ωB97X-D3(BJ) run on gaseous ReO2Cl2, name: dichlorodioxorhenium finished: Hirshfeld partial charge on rhenium = 0.72 e, Hirshfeld charge on each O atom = -0.26 e, Hirshfeld charge on each Cl atom = -0.10 e, Hirshfeld atomic spin population of rhenium = 0.69, spin population (Hirshfeld) of each oxygen atom = 0.04, spin population (Hirshfeld) of each chlorine atom = 0.12
ωB97X-D3(BJ) run on gaseous ReH, name: rhenium monohydride finished: Hirshfeld partial charge on rhenium = 0.07 e, Hirshfeld partial charge on hydrogen = -0.07 e, Hirshfeld atomic spin population of rhenium = 3.98, Hirshfeld atomic spin population of hydrogen = 0.02
ωB97X-D3(BJ) run on gaseous ReS2, name: rhenium disulfide finished: Hirshfeld partial charge on rhenium = 0.35 e, Hirshfeld charge on each S atom = -0.17 e, Hirshfeld atomic spin population of rhenium = 2.81, spin population (Hirshfeld) of each sulfur atom = 0.10
ωB97X-D3(BJ) run on gaseous ReBr5, name: rhenium pentabromide finished: Hirshfeld partial charge on rhenium = 0.33 e, minimum Hirshfeld charge on a single Br atom = -0.16 e, maximum Hirshfeld atomic charge q_max(Br) = 0.00 e, Hirshfeld atomic spin population of rhenium = 1.48, lowest Hirshfeld spin population on a single Br atom = 0.04, maximum Hirshfeld spin population on a single Br atom = 0.20
ωB97X-D3(BJ) run on gaseous ReBr5⁺, doublet, cation of: rhenium pentabromide finished: Hirshfeld partial charge on rhenium = 0.41 e, minimum Hirshfeld charge on a single Br atom = 0.09 e, maximum Hirshfeld atomic charge q_max(Br) = 0.24 e, Hirshfeld atomic spin population of rhenium = 0.78, lowest Hirshfeld spin population on a single Br atom = -0.01, maximum Hirshfeld spin population on a single Br atom = 0.06
ωB97X-D3(BJ) run on gaseous ReO2Me, name: methyldioxorhenium finished: Hirshfeld partial charge on rhenium = 0.58 e, Hirshfeld charge on each O atom = -0.29 e, sum of Hirshfeld atomic charges over the CH3 ligand = -0.01 e
ωB97X-D3(BJ) run on gaseous ReO3Me⁻, doublet, anion of: methyltrioxorhenium finished: Hirshfeld partial charge on rhenium = 0.55 e, minimum Hirshfeld charge on a single O atom = -0.48 e, maximum Hirshfeld atomic charge q_max(O) = -0.45 e, sum of Hirshfeld atomic charges over the CH3 ligand = -0.18 e, Hirshfeld atomic spin population of rhenium = 0.59, lowest Hirshfeld spin population on a single O atom = 0.03
ωB97X-D3(BJ) run on gaseous Re(OH), name: hydroxorhenium finished: Hirshfeld partial charge on rhenium = 0.14 e, Hirshfeld partial charge of the OH fragment = -0.14 e, Hirshfeld atomic spin population of rhenium = 3.83, Hirshfeld fragment spin population ρ_spin of the hydroxo ligand = 0.17
ωB97X-D3(BJ) run on gaseous Re(OH)2⁻, quintet, anion of: dihydroxorhenium finished: Hirshfeld partial charge on rhenium = -0.23 e, Hirshfeld charge on each OH ligand = -0.39 e, Hirshfeld atomic spin population of rhenium = 3.72, spin population of each hydroxido ligand (Hirshfeld) = 0.14
ωB97X-D3(BJ) run on gaseous ReOCl⁺, quartet, cation of: chlorooxorhenium finished: Hirshfeld partial charge on rhenium = 1.00 e, Hirshfeld partial charge on oxygen = -0.10 e, Hirshfeld partial charge on chlorine = 0.10 e, Hirshfeld atomic spin population of rhenium = 2.83, Hirshfeld atomic spin population of oxygen = 0.02, Hirshfeld atomic spin population of chlorine = 0.14
ωB97X-D3(BJ) run on gaseous ReS⁺, quintet, cation of: rhenium monosulfide finished: Hirshfeld partial charge on rhenium = 0.85 e, Hirshfeld partial charge on sulfur = 0.15 e, Hirshfeld atomic spin population of rhenium = 4.05, Hirshfeld atomic spin population of sulfur = -0.05
ωB97X-D3(BJ) run on gaseous ReI3, name: rhenium triiodide finished: Hirshfeld partial charge on rhenium = 0.26 e, minimum Hirshfeld charge on a single I atom = -0.09 e, maximum Hirshfeld atomic charge q_max(I) = -0.08 e, Hirshfeld atomic spin population of rhenium = 3.32, lowest Hirshfeld spin population on a single I atom = 0.19, maximum Hirshfeld spin population on a single I atom = 0.24
ωB97X-D3(BJ) run on gaseous ReMe4, name: tetramethylrhenium finished: Hirshfeld partial charge on rhenium = 0.46 e, Hirshfeld charge on each CH3 ligand = -0.11 e, Hirshfeld atomic spin population of rhenium = 0.85, Hirshfeld spin population of each methyl group bound to the central atom = 0.04
ωB97X-D3(BJ) run on gaseous ReOF, name: fluorooxorhenium finished: Hirshfeld partial charge on rhenium = 0.46 e, Hirshfeld partial charge on oxygen = -0.26 e, Hirshfeld partial charge on fluorine = -0.20 e, Hirshfeld atomic spin population of rhenium = 1.98, Hirshfeld atomic spin population of oxygen = -0.03, Hirshfeld atomic spin population of fluorine = 0.04
ωB97X-D3(BJ) run on gaseous ReOF2⁻, triplet, anion of: difluorooxorhenium (remark: a ground state's spin is unsure) finished: Hirshfeld partial charge on rhenium = 0.11 e, Hirshfeld partial charge on oxygen = -0.43 e, Hirshfeld charge on each F atom = -0.34 e, Hirshfeld atomic spin population of rhenium = 1.80, Hirshfeld atomic spin population of oxygen = -0.01, spin population (Hirshfeld) of each fluorine atom = 0.10
ωB97X-D3(BJ) run on gaseous ReO(OMe)⁺, quartet, cation of: methoxooxorhenium finished: Hirshfeld partial charge on rhenium = 1.02 e, Hirshfeld charge of the monatomic O ligand on the Re center = -0.17 e, methoxo ligand charge (Hirshfeld) = 0.14 e, Hirshfeld atomic spin population of rhenium = 2.84, Hirshfeld spin population on the terminal O atom bonded to the central Re = 0.06, Hirshfeld spin population on the methoxy ligand = 0.10
ωB97X-D3(BJ) run on gaseous ReF5⁺, doublet, cation of: rhenium pentafluoride finished: Hirshfeld partial charge on rhenium = 1.20 e, minimum Hirshfeld charge on a single F atom = -0.09 e, maximum Hirshfeld atomic charge q_max(F) = 0.01 e, Hirshfeld atomic spin population of rhenium = 0.72, lowest Hirshfeld spin population on a single F atom = -0.01, maximum Hirshfeld spin population on a single F atom = 0.10
ωB97X-D3(BJ) run on gaseous ReMe3⁺, quartet, cation of: trimethylrhenium finished: Hirshfeld partial charge on rhenium = 0.74 e, Hirshfeld charge on each CH3 ligand = 0.08 e, Hirshfeld atomic spin population of rhenium = 2.74, Hirshfeld spin population of each methyl group bound to the central atom = 0.09
ωB97X-D3(BJ) run on gaseous ReO(NH2)⁻, doublet, anion of: amidooxorhenium (remark: a ground state's spin is unsure) finished: Hirshfeld partial charge on rhenium = -0.30 e, Hirshfeld partial charge on oxygen = -0.44 e, Hirshfeld group charge q(NH2) of the amido ligand = -0.26 e, Hirshfeld atomic spin population of rhenium = 1.02, Hirshfeld atomic spin population of oxygen = -0.02, Hirshfeld spin density on the amido ligand = 0.00
ωB97X-D3(BJ) run on gaseous ReO(NH2)⁺, quartet, cation of: amidooxorhenium finished: Hirshfeld partial charge on rhenium = 0.97 e, Hirshfeld partial charge on oxygen = -0.15 e, Hirshfeld group charge q(NH2) of the amido ligand = 0.18 e, Hirshfeld atomic spin population of rhenium = 2.77, Hirshfeld atomic spin population of oxygen = 0.12, Hirshfeld spin density on the amido ligand = 0.11